Calculated properties

We ran mBJ on rhombohedral CsDySe2 (space group R-3m) (remark: 4f levels left out) and found that its band gap calculated with the modified Becke–Johnson potential is 2.71 eV.